Computed values

[mBJ] orthorhombic GeOSr3 (Pnma): theoretical Eg = 0.76 eV
[DFT (r2SCAN)] orthorhombic GeO6Si2 (C222), +1.6% biaxial strain in the (001) plane, other dimensions held (remark: doubtful): hole effective mass (harmonic mean over directions) = 2.855 m_e
[DFT (r2SCAN)] orthorhombic Al3TaTi2 (Cmmm), -3.6% uniaxial strain along [100]: reflectivity R(λ = 589 nm) = 50.21 %, optical constant n at 589 nm = 2.977, extinction coefficient k at 589 nm = 2.846, optical constant n at 193 nm = 2.134, extinction coefficient k at 193 nm = 2.462
[EAM (force field)] CoCu3 (Pmmn) (remark: not the ground state; without LO-TO splitting): highest phonon wavenumber at q = 0 (without LO–TO splitting) = 277 cm^-1
[MEAM (force field)] tetragonal CoFe5Ni2 (I4/mmm): elastic modulus C44 = 82.71 GPa, ν_VRH = 0.410
[PET-MAD-S 1.6 (machine-learned potential)] Sc4AuCu2Zn (R-3m): elastic modulus C44 = 36.73 GPa, ν_VRH = 0.294, vL (polycrystal) = 4.590 km/s, isotropic aggregate VS = 2.481 km/s, Debye temperature from elastic constants = 313.9 K
[DFT (PBEsol)] TiAlO3 (R3m) (remark: doubtful: the cell is unstable against strain in DFT): elastic modulus C11 = 248.0 GPa, elastic modulus C12 = 93.48 GPa, elastic modulus C13 = 48.55 GPa, elastic modulus C33 = 269.0 GPa, elastic modulus C44 = -32.29 GPa
[DFT (r2SCAN)] HfS6Sn2, two-dimensional (2D) nanosheet, +4.8% biaxial strain in its plane: ⟨dNN⟩ = 2.601 Å, thickness t measured between outermost atomic centres = 2.789 Å, shortest Sn–neighbor distance in the first coordination shell = 2.609 Å, longest Sn bond length in the first coordination shell = 2.642 Å